N replacing O, with added F, close to the interface of the a-SiO2/a-InGaZnO4 heterostructure, model no. 2, 3.5 Å into the a-InGaZnO4 from interface 1; HSE06 (remark: one site in one model; a metastable level; the glass itself may hold the carrier; includes a wider rearrangement of the stack; this method missed its lab check); transition level above valence band of amorphous InGaZnO4 (0/-1): 2.56 eV